TaS2(0001) [P6_3/mmc] deposited on HoHg(111) [Pm-3m] | r2SCAN+rVV10 | ideal work of separation (W_sep) 2.37 J/m^2 | shortest nearest-neighbour distance across the interface 2.57 Å | work function of TaS2 minus that of HoHg 3.35 eV
ZnSnP2(110) [I-42d] deposited on SrTiO3(100) [Pm-3m], coincidence cell 4 | r2SCAN+rVV10 | ideal work of separation (W_sep) 0.786 J/m^2 | shortest nearest-neighbour distance across the interface 2.09 Å | interfacial dipole shift 0.570 eV
MgS(100) [Fm-3m] deposited on MgSc2S4(100) [Fd-3m], coincidence cell 2 | r2SCAN+rVV10 | ideal work of separation (W_sep) 0.414 J/m^2 | shortest nearest-neighbour distance across the interface 2.51 Å | interfacial dipole shift -1.11 eV
Pm-3m YMg(100) on Fm-3m Cu(100) | r2SCAN+rVV10 | ideal work of separation (W_sep) 2.66 J/m^2 | shortest nearest-neighbour distance across the interface 2.59 Å | work function of YMg minus that of Cu -1.52 eV